Calculated properties

Compound	Space group	Theory	Atomic volume [Å³/atom]
orthorhombic SbVO₄	Cmc2₁	MS0	12.6
orthorhombic HfAu₄Zn₃	Cmmm	PBEsol	16.2
VSeSN3Cl2	P-1	PET-OMat-S+D3(BJ) (machine-learned potential)	18.6
AuAlTe2	I-42d	PET-OMat-S+D3(BJ) (machine-learned potential)	29.6